At the HSE06 on r2SCAN geometries level, an O atom (bonded to 1 In and 2 Ga; 3.02 Å from the defect) (the lower in coupling of 2 such) at interstitial H (charge +1; as a hydroxyl; nearest metals Ga at 2.5 Å, Ga at 2.6 Å, In at 2.6 Å, Ga at 2.9 Å and Zn at 3.1 Å) in amorphous InGaZnO4 (remark: such values missed their lab check; a learned potential made the glass; the sign means little, as η is near 1) shows a ¹⁷O C_Q of 4.59 MHz.